Q: What does rVV10 give for Sn substituting for Bi (site 3 of 4) in Bi4Sb2S2Te7 (space group P1) (1 in 8)?
A: The lattice constant a is 4.338 Å, the lattice constant b is 11.31 Å, the lattice constant c is 11.55 Å, the mean distance from the doped site to its 6 nearest neighbours is 3.039 Å and the change in volume per atom is -0.680 %.

Q: What does r²SCAN give for a substitutional zinc impurity at the magnesium site in MgSc2Ni (space group P4/mmm, no. 123) (on 1 of 8 sublattice sites)?
A: The lattice constant a is 3.220 Å, the lattice constant c is 7.385 Å, the mean distance from the doped site to its 12 nearest neighbours is 3.141 Å and the change in volume per atom is -2.936 %.

Task: estimate the rev-vdW-DF2 result for a substitutional platinum impurity at the titanium site in 1T-titanium(IV) telluride (on 1 of 9 sublattice sites).
Answer: lattice constant a 3.768 Å, lattice constant c 6.500 Å, mean distance from the doped site to its 6 nearest neighbours 2.744 Å and change in volume per atom 0.502 %

Task: estimate the r²SCAN result for a substitutional mercury impurity at the gold site in Ba2AuInO4 (space group P4/mmm, no. 123) (on 1 of 4 sublattice sites).
Answer: lattice constant a 4.161 Å, lattice constant c 8.673 Å, mean distance from the doped site to its 2 nearest neighbours 2.186 Å and change in volume per atom 1.738 %

Task: estimate the HSE06 result for K2MgGeS4 (space group C2, no. 5).
Answer: lattice constant a 9.803 Å, lattice constant b 8.620 Å, lattice constant c 7.035 Å, density 2.358 g/cm³, mean distance to the nearest neighbour 2.492 Å and β of the conventional cell 134.0 °

Task: estimate the r²SCAN result for MgAg3ZnGa (space group P21/m).
Answer: lattice constant a 7.722 Å, lattice constant b 2.937 Å, lattice constant c 9.306 Å, density 7.864 g/cm³, mean distance to the nearest neighbour 2.729 Å and β of the conventional cell 104.9 °

Q: What does r²SCAN give for In substituting for Au in MgAu2Sn (space group P4/mmm) (1 in 16)?
A: The lattice constant a is 3.649 Å, the lattice constant c is 5.955 Å, the mean distance from the doped site to its 14 nearest neighbours is 3.220 Å and the change in volume per atom is 1.840 %.

Task: estimate the r²SCAN result for Co2AuCu3Sn6 (space group P312, no. 149).
Answer: lattice constant a 7.071 Å, lattice constant c 5.152 Å, density 9.063 g/cm³, mean distance to the nearest neighbour 2.573 Å and shortest distance between two atoms 2.571 Å